TaAl$_3$ (space group I4/mmm), D0_22 structure, under negative hydrostatic pressure
functional: DFT-r2SCAN
triaxial stiffness 3B (3 times the bulk modulus of elasticity): 430 GPa